First-principles data

Compound  System  Method  Remark  m_spin(coated FM slab) − m_spin(uncoated FM slab) [μB per molecule]
bare Ni(111) substrate  ordered monolayer of the phosphonic acid C7H9O3P (R-PO(OH)2 → RPO3H* + ½ H2, R = benzyl), 1-molecule cell, 3.21 molecules/nm²  BEEF-vdW on rev-vdW-DF2 geometries  not checked against measurements; uncertain by about 0.2 μB  0.2
bare Co(0001)  ordered monolayer of the thiol C12H26S (R-SH → RS* + ½ H2, R = dodecyl), 4.76 molecules per nm², 1 per cell  BEEF-vdW on rev-vdW-DF2 geometries  not checked against measurements; uncertain by about 0.2 μB  -0.5